DFT results

| compound | case | functional | remark | result |
|---|---|---|---|---|
| thermal ALD of RuSi on Ru/Si-terminated CsCl-type RuSi(110) from Ru(dmbd)(CO)3, then SiH3N(CH3)2 | doses: 10 Pa for 2 s then 100 Pa for 10 s, with 5 s purges, dmbd: 2,3-dimethylbutadiene | a mean-field microkinetic model on optB88-vdW//rev-vdW-DF2 (worse than guessing on published processes) | this model missed its lab check; growth from the precursor alone may be false; the model has no sink for the precursor's carbon, so any that stays limits growth; no growth of RuSi, with solid C favoured; that may be false, as this functional puts deposition too far uphill | net growth per cycle (GPC) of Ru at 100 °C 0.00 atoms/nm²; net growth per cycle (GPC) of Si at 100 °C 0.00 atoms/nm²; net growth per cycle (GPC) of Ru at 200 °C 0.00 atoms/nm²; net growth per cycle (GPC) of Si at 200 °C 0.00 atoms/nm²; net growth per cycle (GPC) of Ru at 300 °C 0.00 atoms/nm²; net growth per cycle (GPC) of Si at 300 °C 0.00 atoms/nm² |
| thermal-mode ALD Ru on Ru(0001) (precursor: Ru(tmm)(CO)<sub>3</sub>, tmm = trimethylenemethane, co-reactant: O<sub>3</sub>) | doses: 10 Pa for 2 s then 100 Pa for 10 s, with 5 s purges, tmm: trimethylenemethane | a mean-field microkinetic model on optB88-vdW//rev-vdW-DF2 (worse than guessing on published processes) | this model missed its lab check; the model has no sink for the precursor's carbon, so any that stays limits growth; self-limited growth | net growth per cycle (GPC) of Ru at 100 °C 2.6 atoms/nm²; net growth per cycle (GPC) of Ru at 200 °C 3.8 atoms/nm²; net growth per cycle (GPC) of Ru at 300 °C 4.0 atoms/nm² |